Calculated properties

Zr3PtGa3 (C2/m)
functional: DFT-r2SCAN
volume: 18.6 Å³ per atom